Calculated properties

## cleavage of hydrogen from surface-bound CH3CH2C, with CH3CHC and H both staying adsorbed, on Al3Ta(110) terminated by aluminum
RPBE//rev-vdW-DF2 results
forward activation barrier from the adsorbed reactant: 1.31 eV